Simulation summary

PBEsol+DMFT gives a Ga atom occupying an In lattice site (GaIn) in Pd2InO4 [C2/c, no. 15] (1 in 4) a largest lasting moment of a d shell in the paramagnet of 0.069 μB and a largest instantaneous moment of a d shell of 1.039 μB.